Computed values

r²SCAN+rVV10 predicts that a Si atom (bonded to O and 3 C) of intact adsorbed SiMe3(OMe) on amorphous HfO2 surface at a coverage of 6.7 OH per nm² (0.84 nm⁻² coverage) (remark: one small patch, and a learned potential made the glass) has a bond length Si-O of 1.70 Å, a shortest bond length Si-C of 1.85 Å, a longest bond length Si-C of 1.87 Å and a height above the adsorbate-free surface's top heavy atom of 0.0 Å.

r²SCAN+rVV10 gives a Si atom (bonded to O and 3 C) of intact adsorbed SiMe3(OMe) on clean NiAl(110) surface (1.08 nm⁻² coverage) a bond length Si-O of 1.73 Å, a shortest bond length Si-C of 1.85 Å, a longest bond length Si-C of 1.87 Å and a height above the adsorbate-free surface's top heavy atom of 3.6 Å.

r²SCAN+rVV10 gives a surface Si atom (bonded to O and 2 Si, and to C of the adsorbate; 1.4 Å below the adsorbate-free surface's top heavy atom) beside reacted C2H4 (inserted into a surface Si-Si bond) on Si(100)-(2×1), with one OH and one H on each dimer, and every OH on the same side of the row (coverage 0.85 per nm²) (remark: other products may be lower) a bond length Si-O of 1.67 Å, a shortest bond length Si-Si of 2.35 Å, a longest bond length Si-Si of 2.37 Å and a bond length Si-C (to the adsorbate) of 1.90 Å.

r²SCAN+rVV10 predicts that a surface Si atom (bonded to O and 2 C, and to O of the adsorbate; 1.6 Å below the adsorbate-free surface's top heavy atom) beside reacted RuO4 (turned into CH3O4Ru (with CH3 from the slab, on Si)) on amorphous SiO2 with 2.1 OSiMe3 and 2.1 OH per nm² (0.69 nm⁻² coverage) (remark: one small patch, and a learned potential made the glass; the surface is metastable, as it has a lower form; other products may be lower) has a bond length Si-O of 1.64 Å, a shortest bond length Si-C of 1.84 Å, a longest bond length Si-C of 1.85 Å and a bond length Si-O (to the adsorbate) of 1.67 Å.